rev-vdW-DF2 run on InBiTe2 (R-3m, rhombohedral) finished: VRH shear modulus G = 20.78 GPa, modulus of elasticity (Hill average) = 51.04 GPa, elastic stiffness constant C11 = 63.16 GPa, elastic stiffness constant C12 = 14.18 GPa, elastic stiffness constant C13 = 22.60 GPa, elastic stiffness constant C33 = 39.87 GPa
PET-MAD-S 1.6 (machine-learned potential) run on In6PSb3As2 (C2, monoclinic) finished: VRH shear modulus G = 22.61 GPa, modulus of elasticity (Hill average) = 58.94 GPa, largest normal-mode wavenumber at the simulation cell's Brillouin-zone center = 289.6 cm⁻¹, mixing enthalpy with respect to C222 In6PAs5 and C222 In6PSb5 = 12.11 meV atom⁻¹, Poisson's ratio from the Hill-averaged bulk and shear moduli = 0.303, estimated Vickers hardness (empirical correlation) = 3.414 GPa
DFT (PBEsol) run on Cd2SrO3 (P-3m1) finished: VRH shear modulus G = 45.53 GPa, modulus of elasticity (Hill average) = 121.6 GPa, elastic stiffness constant C11 = 190.4 GPa, elastic stiffness constant C12 = 99.84 GPa, elastic stiffness constant C13 = 89.02 GPa
PET-OMat-S+D3(BJ) (machine-learned potential) run on TaMnCoAl (F-43m, cubic) finished: VRH shear modulus G = 136.1 GPa, modulus of elasticity (Hill average) = 339.1 GPa, elastic stiffness constant C11 = 406.7 GPa, elastic stiffness constant C12 = 129.6 GPa, elastic stiffness constant C44 = 134.5 GPa, Poisson's ratio from the Hill-averaged bulk and shear moduli = 0.245